compound & symmetry & case & theory & remark & result & experimental value \\
\hline
In2GaP3 & Imm2 & - & r²SCAN & without LO-TO splitting & highest Γ-point phonon frequency 365 cm-1 & - \\
Pb$_2$SnI$_6$ & P$\bar{3}$m1, #164 & -1.5% biaxial strain in the (0001) plane & rVV10 & - & theoretical E$_g$ 1.81 eV & - \\
Ti$_3$Pt$_3$Ge$_2$Si & I$\bar{4}$m2, #119 & +1.5% biaxial strain in the (001) plane & PET-OMAD-S (machine-learned potential) & - & atomic volume 17.2 Å^3/atom & - \\
La3ScAg4 & Im-3m & - & MS2 & - & DOS at E$_F$ 0.844 states/eV per atom & - \\
LiScS$_2$ & P3m1, #156 & on the lattice of LiAlS2 & GGA-PBEsol & without LO-TO splitting & highest Γ-point phonon frequency 479 cm-1 & - \\
HfVO$_4$ & P2$_1$, #4 & - & PBEsol+U & - & highest spin moment of any atom 1.090 Bohr magnetons & - \\
InBNAs & R3m, #160 & on the lattice of InBNP & PET-OMat-S (machine-learned potential) & - & elastic constant C$_{44}$ 31.09 GPa & - \\
La$_2$ScGaO$_6$ & Fm$\bar{3}$m, #225 & - & SevenNet-l3i5 (machine-learned potential) & - & atomic volume 12.7 Å^3/atom & - \\
tetragonal ZrOS & P4/nmm & -2.4% biaxial strain in the (110) plane & HSE06 & - & theoretical minimum direct energy gap 1.616 eV & - \\
ScGaN$_2$ & P3m1, #156 & - & GGA-PBE & - & atomic volume 13.3 Å^3/atom & - \\
CTa$_2$ & P$\bar{3}$m1, #164 & on the lattice of CV2 & GGA-PBE & - & density of states within about 0.2 eV of the Fermi energy 0.348 states/eV per atom; mean carrier speed at the Fermi energy 4.809 10⁵ m/s & - \\
KLiH2O2 & Pm & -3% biaxial strain in the (100) plane & SevenNet-l3i5 (machine-learned potential) & - & atomic volume 12.9 Å^3/atom & - \\
AgTaO3 & Pm-3m & +3% biaxial strain in the (001) plane & HSEsol & - & theoretical minimum direct energy gap 3.343 eV & - \\
Ge$_4$SSe$_2$Te & Pm, #6 & -0.75% uniaxial strain along [010] & LDA & doubtful: the k-points may have missed a band edge, or a crossing of bands & m$_e$* 0.25 m₀ & - \\
K2Zn6O7 & P42/mnm & -1.6% biaxial strain in the (001) plane & r²SCAN & - & m$_e$* 0.28 m₀ & - \\
Ga$_5$N$_4$As & R3m, #160 & - & PET-OMat-S (machine-learned potential) & - & lowest optical phonon frequency at Γ (imaginary shown as negative) 58.37 cm-1 & - \\
WMoTe4 & - & sheet, +2% biaxial strain in its plane & r²SCAN & - & directional harmonic mean hole mass ⟨1/m$_h$*⟩⁻¹ 0.456 m₀; strain energy 9.460 meV per atom; average in-plane stress σ$_{2D}$ (+ tensile, − compressive) 2.053 N/m & - \\
SnWS$_4$ & Imma, #74 & +1.5% biaxial strain in the (001) plane & GGA-PBE & - & density of states within about 0.4 eV of the Fermi energy 0.365 states/eV per atom; strain energy 2.290 meV per atom; mean in-plane stress σ$_∥$ (positive = tensile) 0.991 GPa & - \\
SnGe$_9$ & Imm2, #44 & - & PET-OMat-S (machine-learned potential) & - & atomic volume 25.1 Å^3/atom & - \\
WMoO$_6$ & Amm2, #38 & +2% biaxial strain in the (001) plane & CHGNet 0.3.0 (machine-learned potential) & - & lowest optical phonon frequency at Γ (imaginary shown as negative) -164.4 cm-1 & - \\
Eu$_2$MnZn$_4$ & P4/nmm, #129 & - & PBE+U & - & total magnetic moment per atom 1.56 μB/atom & - \\
SnSSe & - & freestanding sheet, +4.8% biaxial strain in its plane & PBE+D3(BJ) & doubtful & IP 6.43 eV & - \\
PdSe & P42/m & +1% uniaxial strain along [100] & GGA-PBE & - & density of states within about 0.4 eV of the Fermi energy 0.216 states/eV per atom & - \\
Hf$_2$ZrS$_3$Se$_3$ & - & freestanding sheet & GGA-PBEsol & doubtful & m$_e$* 0.35 m₀ & - \\
Ba$_2$ZrPbO$_6$ & P4/mmm, #123 & on the lattice of Ba2ZrTiO6 & GGA-PBEsol & doubtful & directional harmonic mean hole mass ⟨1/m$_h$*⟩⁻¹ 0.788 m₀ & - \\
PbZnHgTe3 & Imm2 & - & PET-OMat-S (machine-learned potential) & - & atomic volume 37.8 Å^3/atom & - \\
AuC$_{12}$ & - & freestanding sheet & GGA-PBEsol & - & density of states within about 0.2 eV of the Fermi energy 0.097 states/eV per atom & - \\
TaMoS$_4$ & C2/m, #12 & - & optB88-vdW & doubtful & density of states within about 0.4 eV of the Fermi energy 0.425 states/eV per atom & - \\
ScGaO$_3$ & R32, #155 & - & GGA-PBEsol & - & Hill shear modulus 84.00 GPa; isotropic Young's modulus in the Voigt–Reuss–Hill (VRH) scheme 221.3 GPa; elastic constant C$_{11}$ 339.7 GPa; elastic constant C$_{12}$ 163.1 GPa; elastic constant C$_{13}$ 132.8 GPa & - \\
LaPdRuSn$_2$ & I$\bar{4}$m2, #119 & +1.6% uniaxial strain along [001] & r2SCAN+rVV10 & - & theoretical E$_g$ 0.00 eV & - \\
Ge$_3$Si$_5$ & Cm, #8 & +1% uniaxial strain along [100] & Tersoff (force field) & - & strain energy 1.071 meV per atom; uniaxial stress σ (positive in tension) 1.609 GPa & - \\
LiH & Fm$\bar{3}$m, #225 & - & r²SCAN & - & crystallographic density D$_x$ 0.832 g cm⁻³; avg. NN distance r$_{NN}$ 1.994 Å; a-axis length 3.988 Å; mean H-site bond distance (CN = 6) 1.994 Å & density 0.778 g/cm³ (single crystal, 298 K, 7Li isotope), a = 4.075 Å (rock-salt) \\